Simulation summary

r2SCAN+rVV10 gives YC3N5 (Cm) an enthalpy of formation of -0.44 eV/atom. r2SCAN gives MgMnN2 (R-3m) (no spin) an enthalpy of formation of -0.42 eV/atom. r2SCAN gives corundum-type titanium(III) oxide an enthalpy of formation of -3.16 eV/atom. Measurements on it find a formation enthalpy of -1520.9 kJ/mol, or -3.1526 eV/atom (β, 298 K). r2SCAN gives FeSi3 (Cmce) an enthalpy of formation of 0.09 eV/atom. r2SCAN predicts that SrCa4Si2 (Pnma) has an enthalpy of formation of -0.33 eV/atom. r2SCAN predicts that ScTi9N9 (P-1) has an enthalpy of formation of -1.90 eV/atom. r2SCAN predicts that Ba2SiSb6 (P21/m) has an enthalpy of formation of -0.49 eV/atom. r2SCAN+rVV10 predicts that LaGa3O6 (Cmc21) has an enthalpy of formation of -2.48 eV/atom. r2SCAN gives Sr2GeO3 (P-1) an enthalpy of formation of -2.39 eV/atom. r2SCAN+rVV10 predicts that YAgTa2Te6 (Cm) has an enthalpy of formation of -0.53 eV/atom. r2SCAN predicts that YMn2AlGe (I4mm) has an enthalpy of formation of -0.48 eV/atom. r2SCAN predicts that Mn3Zn2Ge5 (Aem2) has an enthalpy of formation of 0.15 eV/atom. r2SCAN predicts that Ba2Nb2O5 (I4/mmm) has an enthalpy of formation of -2.85 eV/atom. r2SCAN gives Ni2Pd5Sb (I4/mmm) an enthalpy of formation of -0.17 eV/atom. r2SCAN+rVV10 gives ZrAg4As3 (P21/c) an enthalpy of formation of -0.32 eV/atom. r2SCAN gives Rb4NaGeO3(NH)(NH2) (P-1) an enthalpy of formation of -1.05 eV/atom. r2SCAN predicts that Al2MoO6 (Pbcm) has an enthalpy of formation of -2.67 eV/atom. r2SCAN gives ScWCu2C (C2/m) an enthalpy of formation of -0.22 eV/atom. r2SCAN+rVV10 gives GeMoO5 (P-1) (treated as non-magnetic) an enthalpy of formation of -1.97 eV/atom. r2SCAN+U+rVV10 predicts that FeTiSnO6 (P-1) has an enthalpy of formation of -2.17 eV/atom. r2SCAN predicts that BaCu4O5 (Pmma) has an enthalpy of formation of -1.16 eV/atom. r2SCAN gives GaHfN (I4/mmm) an enthalpy of formation of -1.02 eV/atom. r2SCAN predicts that Ba4Ag3Au15 (R32) has an enthalpy of formation of -0.51 eV/atom. r2SCAN predicts that Cu7MgRh6O14 (R-3) has an enthalpy of formation of -0.96 eV/atom.